ScZrIr2 (space group Cmmm) by HSE06 hybrid DFT -> theoretical band gap E_g 0.00 eV
B19′ NiTi, +2% strain along the [100] axis, no transverse cell relaxation by HISS -> theoretical band gap E_g 0.00 eV; vs expt.: unstrained NiTi (martensite, P21/m): band gap 0 eV (metallic, no gap)